Calculated properties

HSE06 gives interstitial Ru in stibnite Sb2S3 (Pnma) (with the pure elements as reservoirs) (remark: a lower state may be missing; a hybrid suits this metal reservoir poorly; not checked against measurements) a ΔHf (EF = E_VBM + Eg/2) of 0.29 eV, a favoured charge state with the Fermi energy at the middle of the band gap of 2 e, a formation energy E_f of the defect with charge +3 for a Fermi level at the top of the valence band of -2.02 eV, a formation energy E_f of the defect with charge +2 for a Fermi level at the top of the valence band of -1.54 eV, a formation energy E_f of the defect with charge -2 for a Fermi level at the top of the valence band of 3.45 eV and a formation energy E_f of the defect with charge -4 for a Fermi level at the top of the valence band of 6.25 eV.
HSE06 gives Naᵢ in zinc-blende ZnS (F4̄3m, #216) (each chemical potential set to the energy per atom of the pure element) (remark: a lower state may be missing; not checked against measurements) a ΔHf (EF = E_VBM + Eg/2) of 0.52 eV, a favoured charge state with the Fermi energy at the middle of the band gap of 1 e and a formation energy E_f of the defect with charge +1 for a Fermi level at the top of the valence band of -1.17 eV.
HSE06 predicts that Pt_Pb in macedonite (PbTiO₃) (each chemical potential set to the energy per atom of the pure element) (remark: a hybrid suits this metal reservoir poorly; not checked against measurements) has a ΔHf (EF = E_VBM + Eg/2) of 2.26 eV, a favoured charge state with the Fermi energy at the middle of the band gap of 0.00 e, a formation energy E_f of the defect with charge +4 for a Fermi level at the top of the valence band of 1.99 eV, a formation energy E_f of the defect with charge +1 for a Fermi level at the top of the valence band of 2.04 eV and a formation energy E_f of the defect with charge 0 for a Fermi level at the top of the valence band of 2.26 eV.
rev-vdW-DF2 with HSE06 band edges gives Auᵢ in ZnSe (each chemical potential set to the energy per atom of the pure element) (remark: a lower state may be missing; not checked against measurements) a ΔHf (EF = E_VBM + Eg/2) of 2.13 eV and a favoured charge state with the Fermi energy at the middle of the band gap of 1 e.
rev-vdW-DF2 with HSE06 band edges predicts that Naᵢ in rock-salt PbS (each chemical potential set to the energy per atom of the pure element) (remark: a lower state may be missing; not checked against measurements) has a ΔHf (EF = E_VBM + Eg/2) of 0.16 eV and a favoured charge state with the Fermi energy at the middle of the band gap of 1 e.
HSE06 gives Fe_Zn in cubic Zn₄SeS₃ (P4̄3m, #215) (chemically ordered alloy, elemental reservoirs (Δμi = 0 for all species)) (remark: a hybrid suits this metal reservoir poorly; not checked against measurements) a ΔHf (EF = E_VBM + Eg/2) of 0.33 eV, a favoured charge state with the Fermi energy at the middle of the band gap of 0.00 e, a formation energy E_f of the defect with charge +1 for a Fermi level at the top of the valence band of -0.23 eV and a formation energy E_f of the defect with charge 0 for a Fermi level at the top of the valence band of 0.33 eV.
HSE06 gives Ca on Ba's site in tetragonal BaTiO3 (P4mm) (with the pure elements as reservoirs) (remark: the perfect host is probably unstable at 0 K; not checked against measurements) a ΔHf (EF = E_VBM + Eg/2) of 0.18 eV, a favoured charge state with the Fermi energy at the middle of the band gap of 0.00 e, a formation energy E_f of the defect with charge +2 for a Fermi level at the top of the valence band of -1.03 eV and a formation energy E_f of the defect with charge 0 for a Fermi level at the top of the valence band of 0.18 eV.
rev-vdW-DF2 with HSE06 band edges gives Tiᵢ in cubic MgZn₇Se₈ (F4̄3m, #216) (chemically ordered alloy, elemental reservoirs (Δμi = 0 for all species)) (remark: a lower state may be missing; not checked against measurements) a ΔHf (EF = E_VBM + Eg/2) of 1.31 eV and a favoured charge state with the Fermi energy at the middle of the band gap of 2 e.
rev-vdW-DF2 with HSE06 band edges predicts that K_Al in monoclinic GaAl₇N₈ (Cm, #8) (ordered-alloy cell, site 2a, N coordination number 4, mean distance to these N atoms 1.90 Å, with elemental reference states as the atomic chemical potentials) (remark: a lower state may be missing; not converged with the cell's size; not checked against measurements) has a ΔHf (EF = E_VBM + Eg/2) of 7.98 eV and a favoured charge state with the Fermi energy at the middle of the band gap of -2 e.
rev-vdW-DF2 with HSE06 band edges predicts that interstitial Ag in B4C (Cm) (with the pure elements as reservoirs) (remark: a lower state may be missing; not checked against measurements) has a ΔHf (EF = E_VBM + Eg/2) of 7.43 eV and a favoured charge state with the Fermi energy at the middle of the band gap of 1 e.
r2SCAN with HSE06 band edges predicts that Nb_Ga in cubic Ga₇AlAs₈ (F4̄3m, #216) (ordered-alloy cell, site 4a, As coordination number 4, mean distance to these As atoms 2.46 Å, with elemental reference states as the atomic chemical potentials) (remark: not checked against measurements) has a ΔHf (EF = E_VBM + Eg/2) of 1.68 eV and a favoured charge state with the Fermi energy at the middle of the band gap of 0.00 e.
r2SCAN with HSE06 band edges predicts that Feᵢ in anosovite-type Ta₃N₅ (under the most favourable growth conditions for the dopant, Δμ_Fe = 0 eV relative to the elemental phase) (remark: a lower state may be missing; not checked against measurements) has a ΔHf (EF = E_VBM + Eg/2) of 0.07 eV.